DFT results

| formula | space group | method | remark | result |
|---|---|---|---|---|
| InHg | P4/mmm, tetragonal | r2SCAN meta-GGA | - | formation energy 0.02 eV per atom |
| Ga$_2$AgO$_4$H | R-3m, rhombohedral | r2SCAN+rVV10 | - | static relative permittivity 14.8 |
| AgTi2(PO4)3 | R-3c | r2SCAN+rVV10 | - | V/N 12.8 A^3/atom |
| silver tantalate (AgTaO$_3$) | F-43m, cubic | r2SCAN, of the electrons alone | - | refractive index 2.339; linear birefringence 0.000 |
| PaYPoO$_6$ | C2/m, monoclinic | r2SCAN meta-GGA | - | crystal density 8.84 g cm⁻³; decomposition energy ΔE$_d$ (compound minus competing phases) 33 meV atom⁻¹; E$_{coh}$ per atom 6.31 eV per atom |
| Cr$_2$Li$_7$O$_6$F$_3$ | C2/m, monoclinic | a learned potential, at 300 K with vibrations, on a structure that the potential relaxed and DFT didn't | - | finite-temperature volume V at 300 K (MLIP, vibrations included) 8.38 A^3/atom |
| NaGeSbTe$_3$ | P3m1, trigonal | r2SCAN+rVV10 | without LO-TO splitting | top zone-centre optical mode 175 cm^-1 |
| Fe$_2$LaP$_2$ | I4/mmm, tetragonal | DFT (PBEsol) | - | net magnetic moment μ 0.00 μB/atom |
| MgPb$_2$Se$_3$ | Imm2, orthorhombic | rev-vdW-DF2 | - | V/N 26.7 A^3/atom |
| LiAlF4 | C2/c | r2SCAN meta-GGA | - | V/N 11.7 A^3/atom |
| HfCuNaSe$_2$S | Cmcm, orthorhombic | r2SCAN meta-GGA | - | V/N 20.9 A^3/atom |
| SbSCl | Pnma | r2SCAN+rVV10, averaged at 300 K | - | average effective mass of holes 0.83 m_e |